Task: estimate the SevenNet-0+D3(BJ) (machine-learned potential) result for Zn2CdHgTe2Se2 in C2.
Answer: GH 11.77 GPa, Young's modulus E in the Hill approximation 32.69 GPa, maximum zone-centre vibrational frequency of the computational cell 189.7 cm⁻¹, mixing energy relative to Zn₂CdHgSe₄ and Zn₂CdHgTe₄ in the I4̄2m structure 7.854 meV/atom, Poisson's ratio (Voigt–Reuss–Hill average) 0.389 and longitudinal sound speed in the polycrystalline material 3.219 km s⁻¹

Q: What does MACE-MPA-0 (machine-learned potential) give for Ni₂AuCu in P4mm?
A: The GH is 53.69 GPa, the Young's modulus E in the Hill approximation is 144.8 GPa, the single-crystal elastic constant C11 is 230.8 GPa, the single-crystal elastic constant C12 is 106.6 GPa, the single-crystal elastic constant C13 is 144.2 GPa and the single-crystal elastic constant C33 is 180.8 GPa.

Q: What does SevenNet-l3i5+D3(BJ) (machine-learned potential) give for In3GaAl2Te6 in Cm?
A: The GH is 10.08 GPa, the Young's modulus E in the Hill approximation is 26.24 GPa, the maximum zone-centre vibrational frequency of the computational cell is 325.1 cm⁻¹, the mixing energy relative to Ga₂AlTe₃ and In₂AlTe₃ in the C2/m structure is 12.75 meV/atom and the Poisson's ratio (Voigt–Reuss–Hill average) is 0.302.

Q: What does MACE-MPA-0 (machine-learned potential) give for Ca₃Bi₃As₂PSe₂S in P1?
A: The GH is 28.96 GPa, the Young's modulus E in the Hill approximation is 72.43 GPa, the maximum zone-centre vibrational frequency of the computational cell is 220.9 cm⁻¹, the mixing energy relative to Ca₃Bi₃As₂PS₃ and Ca₃Bi₃As₂PSe₃ in the Cm structure is -1.177 meV/atom, the Poisson's ratio (Voigt–Reuss–Hill average) is 0.251 and the longitudinal sound speed in the polycrystalline material is 3.891 km s⁻¹.